Calculated properties

r²SCAN+rVV10 predicts that YbBi2 (space group Cmcm, no. 63) has an Yb 5d electron count per atom (filled states) of 1.9, an Yb 4f electron count per atom (filled states) of 13.8, a centre of gravity of the occupied Yb 4f states with respect to the Fermi energy of -0.42 eV, a Bi 6s electron count per atom (filled states) of 1.7, a centre of gravity of the occupied Bi 6s states with respect to the Fermi energy of -11.05 eV and a Bi 6p electron count per atom (filled states) of 3.2.
r²SCAN+rVV10 predicts that C11H16Cl2N2OPd (space group C2, no. 5) has a C 2p electron count per atom (filled states) of 2.8, a C 2p-band center vs. VBM (occupied states) of -5.10 eV, an O 2p electron count per atom (filled states) of 4.4, an O 2p-band center vs. VBM (occupied states) of -4.02 eV, a Cl 3p electron count per atom (filled states) of 5.5 and a Cl 3p-band center vs. VBM (occupied states) of -1.81 eV.
r²SCAN+U gives CoV3O8 (space group P1, no. 1) a Co 3d electron count per atom (filled states) of 7.1, a Co 3d-band center vs. VBM (occupied states) of -3.73 eV, a V 3d electron count per atom (filled states) of 2.9, a V 3d-band center vs. VBM (occupied states) of -5.01 eV, an O 2p electron count per atom (filled states) of 4.8 and an O 2p-band center vs. VBM (occupied states) of -4.36 eV.
r²SCAN gives NaYP4O12 (space group P2_1/c, no. 14) an Y 4d electron count per atom (filled states) of 1.1, an Y 4d-band center vs. VBM (occupied states) of -3.46 eV, a P 3p electron count per atom (filled states) of 1.1, a P 3p-band center vs. VBM (occupied states) of -5.56 eV, an O 2p electron count per atom (filled states) of 5.0 and an O 2p-band center vs. VBM (occupied states) of -2.70 eV.